We ran PBEsol on Al7PSb6 [I-4m2] and found that its calculated widest band gap in the vicinity of the Fermi level is 0.791 eV and its calculated energy gap between occupied and unoccupied states is 0.791 eV. When a neutral Vac_{In} center (site 1 of 3) in Al3GaIn3P7 [Cm] (supercell size: 42 atoms) is calculated with HSE06 (remark: doubtful: a hybrid seldom loses a moment, so this one has probably kept a false state from its start), the calculated widest band gap in the vicinity of the Fermi level is 0.746 eV, the calculated energy gap between occupied and unoccupied states is 0.000 eV, the total spin moment per cell is 0.000 μB and the max. atomic spin moment ms is 0.462 μB.